Simulation summary

pristine Pd(111), C atom (in C6H18N3Si; bonded to 3 H and N; 4.7 Å above the adsorbate-free surface's top heavy atom; one of 5 alike) of reacted SiH(NMe2)3 (split into C6H18N3Si (on Pd) and H (on Pd)), at a coverage of 0.95/nm² by RPBE ΔSCF on r2SCAN+rVV10 geometries (remark: not checked against measurements; other products may be lower; the hole is probably overscreened in this small cell; a charge-transfer final state, so the main line may lie higher) → ΔBE(C 1s) vs. C bonded to 3 H and N in SiH(NMe2)3(g) (adsorbate-free surface work function added) 0.11 eV
hydroxylated m-ZrO2(-111) slab with 4.5 bridge-bonded OH per nm² of surface, C atom (in C7H11NZr; bonded to 3 H and N; one of 2 alike) of the adsorbed product of the step O-H* + O-Zr(C5H5)(NMe2)2* → (O)2Zr(C5H5)(NMe2)* + HNMe2 (earlier: ZrCp(NMe2)3 binds at O-H and loses NMe2 as HNMe2), at a coverage of 0.75/nm² by PBEsol ΔSCF on r2SCAN+rVV10 geometries (remark: not checked against measurements; the product may have lower forms) → ΔEB(C 1s) vs. gas-phase CpZr[N(CH3)2]3 (C bonded to 3 H and N) -0.92 eV
amorphous Si3N4 surface bearing 4.3 F nm⁻² and 4.3 NH nm⁻², C atom (bonded to 2 C and N) of intact adsorbed aniline, at a coverage of 0.86/nm² by HSE06 ΔSCF on r2SCAN+rVV10 geometries (remark: not checked against measurements; one small patch, and a learned potential made the glass; the surface is metastable, as it has a lower form) → C 1s binding energy shift vs. C bound to N and 2 C in gaseous aniline -0.09 eV
bare monoclinic HfO2(001), C atom (bonded to 3 H and C; one of 2 alike) of intact adsorbed acetylacetone (enol), coverage 0.95 per nm² by PBEsol ΔSCF on r2SCAN+rVV10 geometries (remark: not checked against measurements; the surface is metastable, as it has a lower form; at best metastable, as a reacted form is lower; a bond of the surface opens) → C 1s BE shift relative to the free Hacac molecule (C bonded to 3 H and C), 2-atom average -0.94 eV
(100) surface of Si0.5Ge0.5 with each dimer capped by OH at silicon and H at germanium, the groups alternating sides along the row, C atom (in C2H5Zn; bonded to 2 H, C and Zn) of the adsorbed product of the step O-H* + ZnEt2 → O-ZnEt* + C2H6, at a coverage of 0.82/nm² by PBEsol ΔSCF on r2SCAN+rVV10 geometries (remark: not checked against measurements; one random arrangement of the alloy; the product may have lower forms) → core-level C 1s binding-energy shift relative to C bonded to 2 H, C and Zn in gaseous ZnEt2 -0.55 eV
bare Rh(111), C atom (bonded to 3 H, and to 3 Rh of the surface) of intact adsorbed CH3, coverage 1.01 per nm² by PBEsol ΔSCF on r2SCAN+rVV10 geometries (remark: not checked against measurements) → shift in C 1s core ionisation energy (binding energy plus adsorbate-free surface work function) relative to carbon attached to 4 H in CH4 gas -1.42 eV
fluorinated wurtzite ZnO(10-10), with 11.9 F per nm², C atom (in C2H6Al; bonded to 3 H and Al, and to Zn of the surface) of reacted AlMe2Cl (split into C2H6Al (on F, O and Zn) and Cl (on Zn)), coverage 0.75 per nm² by PBEsol ΔSCF on r2SCAN+rVV10 geometries (remark: not checked against measurements; the surface is metastable, as it has a lower form; other products may be lower) → C 1s core-electron binding energy shift (ΔCEBE) relative to C attached to 3 H and Al in an isolated (CH3)2AlCl molecule 0.20 eV
amorphous Al2O3 with a surface OH density of 7.2 nm⁻², C atom (bonded to O and 2 C; one of 2 alike) of intact adsorbed acetylacetone (enol), at a coverage of 0.90/nm² by r2SCAN ΔSCF on r2SCAN+rVV10 geometries (remark: not checked against measurements; one small patch, and a learned potential made the glass; the surface is metastable, as it has a lower form; less sure, as electrons probably drifted into a level that the hole pulls down) → C 1s XPS binding-energy shift w.r.t. C bonded to O and 2 C in gas-phase 2,4-pentanedione (Hacac), bond lengths C-O 1.25 Å and C-C 1.43 to 1.50 Å 0.22 eV, final-state (screening) part of the C 1s shift (relative to C bonded to O and 2 C in gaseous Hacac, C-O 1.25 Å, C-C 1.43 to 1.50 Å) -1.08 eV
adsorbate-free hexagonal La2O3(0001), C atom (in C2H5S; bonded to 2 H, C and S) of reacted EtSH (split into C2H5S (on La) and H (on O)), at a coverage of 0.83/nm² by PBEsol ΔSCF on r2SCAN+rVV10 geometries (remark: not checked against measurements; other products may be lower; a little less sure, as it converged slowly) → core-level C 1s binding-energy shift relative to C bonded to 2 H, C and S in gaseous EtSH -2.06 eV
bare Co(0001), C atom (bonded to H, 2 C and Pt, and to Co of the surface; one of 2 alike) of intact adsorbed Pt(MeCp)Me3, coverage 1.19 per nm² by PBEsol ΔSCF on r2SCAN+rVV10 geometries (remark: not checked against measurements; at best metastable, as a reacted form is lower) → core-level C 1s binding-energy shift (relative to C bonded to H, 2 C and Pt in gaseous Pt(MeCp)Me3, a mean over 2 such atoms, after adding the adsorbate-free surface's work function) -0.55 eV
bare W(110), C atom (in C6H18HfN3; bonded to 3 H and N; one of 6 alike) of the adsorbed product of the step Hf(NMe2)4 → Hf(NMe2)3* + NMe2*, coverage 0.88 per nm² by PBEsol ΔSCF on r2SCAN+rVV10 geometries (remark: not checked against measurements; the product may have lower forms) → core-level C 1s binding-energy shift (relative to C bonded to 3 H and N in gaseous Hf(NMe2)4, a mean over 8 such atoms, after adding the adsorbate-free surface's work function) -0.56 eV
pristine Cu(111), C atom (in a molecule with no bond to the surface; bonded to H and 2 C; one of 2 alike) of intact adsorbed pyrrole, at a coverage of 1.14/nm² by r2SCAN ΔSCF on r2SCAN+rVV10 geometries (remark: not checked against measurements; a charge-transfer final state, so the main line may lie higher) → core-level C 1s binding-energy shift (relative to C bonded to H and 2 C in gaseous pyrrole, after adding the adsorbate-free surface's work function) -0.43 eV, final-state (screening) part of the C 1s shift (relative to C bonded to H and 2 C in gaseous pyrrole, after adding the adsorbate-free surface's work function) -2.56 eV
Mo(110)-(2×1) with 0.5 ML of O in threefold hollow sites, C atom (in C12H30HfN3; bonded to 2 H, N and C; one of 6 alike) of reacted Hf(NEt2)4 (split into C12H30HfN3 (on O) and C4H10N (on Mo)), at a coverage of 0.55/nm² by RPBE ΔSCF on r2SCAN+rVV10 geometries (remark: not checked against measurements; other products may be lower) → core-level C 1s binding-energy shift (relative to C bonded to 2 H, N and C in gaseous Hf(NEt2)4, a mean over 8 such atoms, after adding the adsorbate-free surface's work function) -0.17 eV
amorphous SiO2 slab with 2.1 –OSiMe3/nm² and 2.1 OH/nm² on its surface, C atom (in C4H13HfO4; bonded to 3 H and O; C-O 1.44 Å) of reacted Hf(OMe)4 (turned into C4H13HfO4 (with H from the slab, on O)), at a coverage of 0.69/nm² by HSE06 ΔSCF on r2SCAN+rVV10 geometries (remark: not checked against measurements; one small patch, and a learned potential made the glass; the surface is metastable, as it has a lower form; other products may be lower) → C 1s BE shift referenced to C with 3 H and one O as bonded neighbours in Hf(OMe)4 vapour -0.42 eV
O/TiN(111) (1 ML in bulk-continuation N sites, 1/3 of the O present as OH), C atom (in C8H27HfN4; bonded to 3 H and N; one of 8 alike) of reacted Hf(NMe2)4 (turned into C8H27HfN4 (with H3 from the slab, on O)), at a coverage of 0.62/nm² by r2SCAN ΔSCF on r2SCAN+rVV10 geometries (remark: not checked against measurements; an idealized termination; other products may be lower; the hole is probably overscreened in this small cell) → core-level C 1s binding-energy shift (relative to C bonded to 3 H and N in gaseous Hf(NMe2)4, a mean over 8 such atoms, after adding the adsorbate-free surface's work function) -0.11 eV, final-state (screening) part of the C 1s shift (relative to C bonded to 3 H and N in gaseous Hf(NMe2)4, a mean over 8 such atoms, after adding the adsorbate-free surface's work function) -1.55 eV
bare Ir(111), C atom (in a molecule with no bond to the surface; bonded to H, N and 2 C; one of 2 alike) of intact adsorbed SiH3(NiPr2), coverage 0.98 per nm² by PBEsol ΔSCF on r2SCAN+rVV10 geometries (remark: not checked against measurements; at best metastable, as a reacted form is lower) → core-level C 1s binding-energy shift (relative to C bonded to H, N and 2 C in gaseous SiH3(NiPr2), after adding the adsorbate-free surface's work function) -1.15 eV